Computed values

We ran ωB97M-V/SMD//B3LYP-D4 on the first transition state in the aqueous cleavage of the Si-H bond of Si(OSiH3)(SiH3)2-H (a cluster model of silicon's native oxide) by NH2O⁻ (3 further explicit waters, etchant at 1 mol/L, associative path; at this point: Si-O forms and H transfer) and found that its Si-H Wiberg bond order (bond to the leaving group) is 0.92, its intrinsic atomic orbital charge on the central Si is 0.67 e, its intrinsic atomic orbital charge on the leaving H is -0.15 e and its Si-O Wiberg bond order (forming bond) is 0.14.
When the second transition state in the aqueous cleavage of the Si-H bond of Si(OH)3-H by HF with H3O⁺ (3 further explicit waters, etchant at 1 mol/L, its parts already together, associative path; at this point: Si-H breaks and H transfer) is calculated with ωB97M-V/SMD//B3LYP-D4, the Si-H Wiberg bond order (bond to the leaving group) is 0.35, the intrinsic atomic orbital charge on the central Si is 1.86 e and the intrinsic atomic orbital charge on the leaving H is -0.24 e.
When the intermediate in the aqueous oxidation of the Si-H bond of SiH-H on an edge of a ten-atom cage cut from silicon and capped with H, as on a (100) face (a cluster model of silicon) by H2O2 with F⁻ (3 further explicit waters, etchant at 1 mol/L, its parts already together, multistep oxidation; at this point: adduct) is calculated with ωB97M-V/SMD//B3LYP-D4, the Si-H Wiberg bond order (bond to the leaving group) is 0.88, the intrinsic atomic orbital charge on the central Si is 0.52 e, the intrinsic atomic orbital charge on the leaving H is -0.16 e and the Si-O Wiberg bond order (new bond) is 0.35.
We ran ωB97M-V/SMD//B3LYP-D4 on the second transition state in the aqueous oxidation of the Si-H bond of SiH(GeH3)(OH)-H (a cluster model of SiGe) by HO2⁻ (3 further explicit waters, etchant at 1 mol/L, multistep oxidation; at this point: H-O forms, Si-H breaks, O-O breaks and H transfer) (remark: probably too high, as this functional overestimates saddles with a long O-O bond) and found that its Si-H Wiberg bond order (bond to the leaving group) is 0.54, its intrinsic atomic orbital charge on the central Si is 1.05 e and its intrinsic atomic orbital charge on the leaving H is -0.17 e.
We ran ωB97M-V/SMD//B3LYP-D4 on the first transition state in the aqueous cleavage of the Si-H bond of SiH2(SiH3)-H (a cluster model of silicon) by NH2O⁻ (3 further explicit waters, etchant at 1 mol/L, associative path; at this point: Si-O forms) and found that its Si-H Wiberg bond order (bond to the leaving group) is 0.96, its intrinsic atomic orbital charge on the central Si is 0.39 e and its intrinsic atomic orbital charge on the leaving H is -0.13 e.
We ran ωB97M-V/SMD//B3LYP-D4 on the intermediate in the aqueous oxidation of the Si-H bond of SiH(SiH3)2-H (a cluster model of silicon) by HO2⁻ (6 further explicit waters, etchant at 1 mol/L, multistep oxidation; at this point: adduct) and found that its Si-H Wiberg bond order (bond to the leaving group) is 0.89, its intrinsic atomic orbital charge on the central Si is 0.37 e, its intrinsic atomic orbital charge on the leaving H is -0.16 e and its Si-O Wiberg bond order (new bond) is 0.31.
We ran ωB97M-V/SMD//B3LYP-D4 on the first transition state in the aqueous cleavage of the Si-H bond of SiH(NH2)2-H (a cluster model of hydrogen-rich nitride or polysilazane) by water (3 further explicit waters, in pure water, associative path; at this point: Si-O forms and H transfer) and found that its Si-H Wiberg bond order (bond to the leaving group) is 0.86, its intrinsic atomic orbital charge on the central Si is 1.24 e, its intrinsic atomic orbital charge on the leaving H is -0.21 e and its Si-O Wiberg bond order (forming bond) is 0.22.
We ran ωB97M-V/SMD//B3LYP-D4 on the fourth transition state in the aqueous oxidation of the Si-H bond of SiH(NH2)2-H (a cluster model of hydrogen-rich nitride or polysilazane) by HO2⁻ (3 further explicit waters, etchant at 1 mol/L, multistep oxidation; at this point: H-O forms, Si-H breaks, O-O breaks and H transfer) (remark: probably too high, as this functional overestimates saddles with a long O-O bond) and found that its Si-H Wiberg bond order (bond to the leaving group) is 0.53, its intrinsic atomic orbital charge on the central Si is 1.34 e and its intrinsic atomic orbital charge on the leaving H is -0.22 e.
We ran ωB97M-V/SMD//B3LYP-D4 on the first transition state in the aqueous oxidation of the Si-H bond of Si(SiH3)2(OH)-H (a cluster model of silicon) by H2O2 with HF (3 further explicit waters, etchant at 1 mol/L, its parts already together, multistep oxidation; at this point: Si-O forms and H transfer) and found that its Si-H Wiberg bond order (bond to the leaving group) is 0.89, its intrinsic atomic orbital charge on the central Si is 0.68 e, its intrinsic atomic orbital charge on the leaving H is -0.17 e and its Si-O Wiberg bond order (forming bond) is 0.37.
We ran ωB97M-V/SMD//B3LYP-D4 on the second transition state in the aqueous oxidation of the Si-H bond of Si(SiH3)(CH3)(OH)-H (a cluster model of silicon with carbon) by peracetic acid (3 further explicit waters, etchant at 1 mol/L, multistep oxidation; at this point: 2 H transfers) and found that its Si-H Wiberg bond order (bond to the leaving group) is 0.86, its intrinsic atomic orbital charge on the central Si is 1.06 e and its intrinsic atomic orbital charge on the leaving H is -0.19 e.
When the intermediate in the aqueous cleavage of the Si-H bond of Si(SiH3)3-H (a cluster model of silicon) by F⁻ (1 further explicit water, etchant at 1 mol/L, associative path; at this point: adduct) is calculated with ωB97M-V/SMD//B3LYP-D4, the Si-H Wiberg bond order (bond to the leaving group) is 0.90, the intrinsic atomic orbital charge on the central Si is 0.38 e, the intrinsic atomic orbital charge on the leaving H is -0.15 e and the Si-F Wiberg bond order (new bond) is 0.28.
We ran ωB97M-V/SMD//B3LYP-D4 on the intermediate in the aqueous oxidation of the Si-H bond of SiH(SiH3)F-H (a cluster model of silicon) by HO2⁻ (3 further explicit waters, etchant at 1 mol/L, multistep oxidation; at this point: adduct) and found that its Si-H Wiberg bond order (bond to the leaving group) is 0.89, its intrinsic atomic orbital charge on the central Si is 0.94 e, its intrinsic atomic orbital charge on the leaving H is -0.21 e and its Si-O Wiberg bond order (new bond) is 0.47.
When the second transition state in the aqueous oxidation of the Si-H bond of Si(SiH3)3-H (a cluster model of silicon) by HO2⁻ (1 further explicit water, etchant at 1 mol/L, multistep oxidation; at this point: H-O forms, Si-H breaks and O-O breaks) is calculated with ωB97M-V/SMD//B3LYP-D4 (remark: probably too high, as this functional overestimates saddles with a long O-O bond), the Si-H Wiberg bond order (bond to the leaving group) is 0.56, the intrinsic atomic orbital charge on the central Si is 0.42 e and the intrinsic atomic orbital charge on the leaving H is -0.10 e.
We ran ωB97M-V/SMD//B3LYP-D4 on the first intermediate in the aqueous cleavage of the Si-H bond of SiH(GeH3)2-H (a cluster model of SiGe) by water (helped by NH3) (3 further explicit waters, etchant at 1 mol/L, associative path; at this point: adduct) and found that its Si-H Wiberg bond order (bond to the leaving group) is 0.90, its intrinsic atomic orbital charge on the central Si is 0.65 e, its intrinsic atomic orbital charge on the leaving H is -0.17 e and its Si-O Wiberg bond order (new bond) is 0.44.